hcp Ni in P63/mmc, (11-20) surface, 7.3 Å film by GGA-PBEsol -> mean nearest-neighbour distance 2.357 Å, slab thickness d between the centres of the outermost atoms 5.913 Å, minimum interatomic distance 2.343 Å
(11-20)-oriented trigonal Co3PtNi2 surface in P3m1, 3.8 Å film by r²SCAN -> mean nearest-neighbour distance 2.338 Å, slab thickness d between the centres of the outermost atoms 2.810 Å, minimum interatomic distance 2.177 Å
(010)-oriented monoclinic Ba6PtAs2 surface in C2/m, 6.9 Å film by GGA-PBEsol -> mean nearest-neighbour distance 2.986 Å, slab thickness d between the centres of the outermost atoms 4.468 Å, minimum interatomic distance 2.743 Å
(010)-oriented monoclinic Sc6GeS5 surface in C2/m, 5.5 Å film by r²SCAN -> mean nearest-neighbour distance 2.555 Å, slab thickness d between the centres of the outermost atoms 3.801 Å, minimum interatomic distance 2.459 Å
orthorhombic tungsten diarsenide (WAs2) in Cmc21, (010)-oriented surface, 17.6 Å film by r²SCAN -> mean nearest-neighbour distance 2.481 Å, slab thickness d between the centres of the outermost atoms 16.65 Å, minimum interatomic distance 2.383 Å
(110)-oriented monoclinic Ti3Se4 surface in C2/m, 16.6 Å film by r²SCAN -> mean nearest-neighbour distance 2.510 Å, slab thickness d between the centres of the outermost atoms 16.42 Å, minimum interatomic distance 2.395 Å
Mg2ZrRh in I4/mmm, (100) surface, 4.3 Å film by r²SCAN -> mean nearest-neighbour distance 2.691 Å, slab thickness d between the centres of the outermost atoms 2.850 Å, minimum interatomic distance 2.504 Å
Ti2ZnAl3, film, in (100) orientation,, about 8 Å thick (on the ordered crystal's own axes), with Sn for the outermost Al by GGA-PBEsol -> mean nearest-neighbour distance 2.721 Å, separation of the outermost nuclei along the surface normal 6.987 Å, distance from a substituted site to the nearest host atom in the film 2.789 Å
IrGaAl4 in I41/amd, (010) surface, 8.4 Å film by r²SCAN -> mean nearest-neighbour distance 2.490 Å, slab thickness d between the centres of the outermost atoms 6.651 Å, minimum interatomic distance 2.436 Å
(100)-oriented tetragonal CaRhAsF surface in P4/nmm, 10.0 Å film by r²SCAN -> mean nearest-neighbour distance 2.340 Å, slab thickness d between the centres of the outermost atoms 8.599 Å, minimum interatomic distance 2.302 Å
Ba2TiSe4, film, in (100) orientation,, about 7 Å thick (on the ordered crystal's own axes), with S for the outermost Se by GGA-PBEsol -> mean nearest-neighbour distance 2.691 Å, separation of the outermost nuclei along the surface normal 5.035 Å, distance from a substituted site to the nearest host atom in the film 2.440 Å
orthorhombic chrome carbide (Cr3C2) in Cmcm, (110)-oriented surface, 8.0 Å film by r²SCAN -> mean nearest-neighbour distance 1.921 Å, slab thickness d between the centres of the outermost atoms 6.776 Å, minimum interatomic distance 1.849 Å
(10-10)-oriented trigonal Ti2TaC2N surface in P-3m1, 10.6 Å film by r²SCAN -> mean nearest-neighbour distance 2.064 Å, slab thickness d between the centres of the outermost atoms 9.543 Å, minimum interatomic distance 1.973 Å
monoclinic titanium dichloride (TiCl2) in C2/m, 2D sheet, 2 layers by HSE06+D3 -> mean nearest-neighbour distance 2.432 Å, separation of the outermost nuclei along the surface normal 9.977 Å, mean interlayer d-spacing 6.463 Å
(001)-oriented tetragonal MgCo4Sn6 surface in I-42m, 9.3 Å film by r²SCAN -> mean nearest-neighbour distance 2.568 Å, slab thickness d between the centres of the outermost atoms 8.936 Å, minimum interatomic distance 2.461 Å
monoclinic iron chromium sulfide (FeCr2S4) in C2/m, (001)-oriented surface, 5.1 Å film by r²SCAN -> mean nearest-neighbour distance 2.169 Å, slab thickness d between the centres of the outermost atoms 4.239 Å, minimum interatomic distance 2.125 Å